Calculated properties

HSE06 predicts that a (110)-oriented surface of ScIrCoSn (F-43m) (t_film = 4.4 Å) has a magnetic moment of 0.25 μB per atom.
r2SCAN gives TiW5PtAl (Pmm2) a calculated band gap Eg of 0.00 eV.